DFT results

r2SCAN gives a Ga atom (bonded to 4 O; 3.21 Å from the defect) at an O vacancy holding one H (charge -1; as H on metal; the missing O was bonded to 2 In and 1 Ga; nearest metals Ga at 1.7 Å, In at 2.6 Å, Ga at 3.2 Å, Zn at 3.3 Å and In at 3.5 Å) in low-density a-InGaZnO4 (ρ = 4.75 g/cm³) (remark: not checked against measurements; a learned potential made the glass; it may ionize in a larger cell; metals trap two of the electrons, and in HSE06 such forms are almost never as stable as charge +1; without the cell's charged background, about 0.2 eV higher per unit of positive charge; with the core hole its sign may differ) a Ga 1s binding energy shift in the initial-state approximation, relative to the Ga mean in the pristine film of -0.64 eV and an initial-state chemical shift of the Ga 1s XPS binding energy from the same atom's defect-free value of -0.42 eV.